Formula	Space group	System	Theory	Result	measured
InAlPAs	Pmm2	-	BLYP	calculated minimum direct band gap 0.603 eV	-
VCoGe	P6₃/mmc	-	DFT-PBEsol	lowest zone-center optical phonon frequency (negative if imaginary) 95.48 cm-1	-
calcite LuBO3	R-3c	+2% biaxial strain in the (0001) plane	DFT-r2SCAN	harmonic mean of the directional hole effective masses 1.363 m_e; average in-plane normal stress (+ tensile, − compressive) 5.607 GPa	-
LiGa₂	P6/mmm	-	DFT-PBE	D(EF) 0.353 states/eV per atom	-
WTaSe₂Te₂	P6̄m2	-	rev-vdW-DF2	DOS within ~0.2 eV of EF 0.704 states/eV per atom	-
Ti2AlGaO6	R3	+3% biaxial strain in the (0001) plane	vdW-DF-cx	net magnetic moment μ 0.20 μ_B/atom	-
Co₃NiSi₈	R3̄m	biaxially strained by +2% in the (0001) plane	GFN1-xTB (tight binding)	strain-induced change in total energy 7.583 meV/atom; average in-plane normal stress (+ tensile, − compressive) 4.228 GPa	-
Ta8CN7	Pm	-	PET-MAD-S 1.6 (machine-learned potential)	bulk elastic modulus 229 GPa	-
CdZnGa₄O₈	F4̄3m	-	DFT-PBE	calculated minimum direct band gap 2.078 eV	-
CaSrSn₂O₆	P4/mmm	-	SCAN	calculated minimum direct band gap 2.302 eV	-
Ba₄Co₆MoO₁₆	Fmm2	-	PBE+U	max. atomic spin moment ms 2.940 μB	-
Zr2Si3CGe4	R3m	-	DFT-PBE	volume per atom 18.4 Å3/atom	-
KLaCrO4	Cmme	-	DFT-r2SCAN	max. atomic spin moment ms 2.110 μB	-
thortveitite-type Y₂Si₂O₇	-	-	DFT-PBEsol	harmonic mean of the directional hole effective masses 2.496 m_e	-
GeSiO4	C2221	-	PBE0	calculated minimum direct band gap 7.145 eV	-
Li₂CdGe	Fm3̄m	-	DFT-PBEsol	lowest zone-center optical phonon frequency (negative if imaginary) 93.90 cm-1	-
VNbO₄	-	2D form	DFT-PBE	DOS within ~0.2 eV of EF 0.570 states/eV per atom	-
MnFeCo2Ni4	Pmm2	+2% uniaxial strain along [100]	DFT (LDA)	DOS within ~0.2 eV of EF 1.135 states/eV per atom; spin polarisation in the vicinity of the Fermi level -8.36 %; max. atomic spin moment ms 2.797 μB	-
YAlN₂	P6̄m2	-	DFT-PBE	density 4.203 g/cm3; mean nearest-neighbour distance 2.170 Å; lattice parameter a 3.759 Å; unit-cell parameter c 4.645 Å; Y-site bond length averaged over the 5 nearest neighbours 2.231 Å	-
TaNbMo2Co12	P-6m2	-	DFT-PBE	volume per atom 11.7 Å3/atom	-
Ga₂Ir	P4/mmm	-	rSCAN	calculated electronic band gap 0.00 eV	-
HfTiN₂	P4/mmm	-	LAK	DOS within ~0.2 eV of EF 0.422 states/eV per atom; average Fermi velocity 7.205 10⁵ m/s	-
L12 PtNi₃	Pm3̄m	-	DFT-PBEsol	density 13.20 g/cm3; mean nearest-neighbour distance 2.546 Å; lattice parameter a 3.601 Å; Pt-site bond length averaged over the 12 nearest neighbours 2.546 Å	a = 3.65 Å (L1_2)
Fe₇Co₃Pd₃Ni	P4mm	biaxially strained by +2.4% in the (001) plane	MACE-MPA-0 (machine-learned potential)	strain-induced change in total energy 4.107 meV/atom; average in-plane normal stress (+ tensile, − compressive) 2.190 GPa	-